GW (G0W0@PBEsol) gives C6H2Cl2N2O in P212121 a calculated lowest direct bandgap of 4.359 eV.
HSE06 hybrid DFT gives SnRh6Ti3Ge2 in Immm an E_f of -1.01 eV per atom.
PET-MAD-S 1.6 (machine-learned potential) gives sodium hexafluorotantalate in P42/mcm a c44 of 0.60 GPa and a ν_VRH of 0.432.
GAM predicts that lead zinc tungstate in I4/m has a photon energy at which the absorption coefficient reaches 10 μm⁻¹ of 3.011 eV, a reflectance R at λ = 589 nm of 24.39 %, a refractive index at 589 nm of 2.951, a k (589 nm) of 0.000, a refractive index at 193 nm of 1.999 and a k (193 nm) of 1.734.